Simulation summary

crystal  functional  remark  barrier height ΦBn [eV]  barrier height ΦBp [eV]
AlSb(111)B [F4̄3m] contacted by Ta₂N(0001) [P3̄1m]  r2SCAN+rVV10 with HSE06 band edges  this method failed a lab check: a barrier's change between two metals on one substrate  1.24  0.31